Simulation summary

r2SCAN run on tetragonal ThPtPo (space group P4/nmm) finished: density = 12.47 g/cm³, energy above competing phases = 56 meV/atom, cohesive energy = 5.74 eV/atom, states at Fermi level = 0.30 per eV per atom
r2SCAN+rVV10 run on La2Cu2Br (space group P-6m2) finished: density = 6.32 g/cm³, energy above competing phases = -20 meV/atom, cohesive energy = 4.41 eV/atom, states at Fermi level = 0.68 per eV per atom